Simulation summary

When chalcopyrite ZnSiSb$_2$ (temperature: 300, bands: hse06, carriers: electrons, doping: 19) is calculated with strained cells' stresses (r2SCAN), the AMSET input longitudinal modulus is 104 GPa. We ran r²SCAN on Co3RhSn3Ge3Te6 (R-3) (temperature: 300, carriers: electrons, doping: 19) and found that its AMSET input longitudinal modulus is 160 GPa. We ran strained cells' stresses (r2SCAN) on CuAgBaSiTe$_4$ (I$\bar{4}$, tetragonal) (temperature: 600, bands: hse06, carriers: holes, doping: 19) and found that its AMSET input longitudinal modulus is 52 GPa. We ran strained cells' stresses (r2SCAN) on IrTiLiSi (F$\bar{4}$3m, cubic) (temperature: 900, bands: hse06, carriers: holes, doping: 19) and found that its AMSET input longitudinal modulus is 319 GPa.